Formula; Symmetry; Theory; Result
InGaTe2S; Cm; r2SCAN+D3(BJ); "mean distance from Te to its 2 nearest neighbours 2.715 Å; mean distance from S to its 2 nearest neighbours 2.459 Å"
Sr2As2O2Te2Se; C2/m; DFT (r2SCAN); "mean distance from Te to its 2 nearest neighbours 2.881 Å; mean distance from Se to its 2 nearest neighbours 2.835 Å"
In2SnTe2S3; P1; DFT-PBEsol; mean distance from Te to its 2 nearest neighbours 2.768 Å
triclinic Sn2Ge2Te7Se; P1, No. 1; DFT-PBEsol; mean distance from Te to its 2 nearest neighbours 2.704 Å
monoclinic Po3TeSe8; C2, No. 5; r2SCAN+D3(BJ); "mean distance from Te to its 2 nearest neighbours 2.669 Å; mean distance from Po to its 2 nearest neighbours 2.788 Å"
Cs4Ca2TeS3; Cm; hybrid DFT (HSE06); "mean distance from Te to its 2 nearest neighbours 3.078 Å; mean distance from S to its 2 nearest neighbours 2.715 Å"
Ac2Lu2TeS5; Amm2; hybrid DFT (HSE06); mean distance from Te to its 2 nearest neighbours 2.939 Å
monoclinic ordered SiS0.5Te1.5; Cm, No. 8; r2SCAN+D3(BJ); mean distance from Te to its 2 nearest neighbours 2.514 Å
SiTeS; I212121; DFT (r2SCAN); mean distance from Te to its 2 nearest neighbours 2.507 Å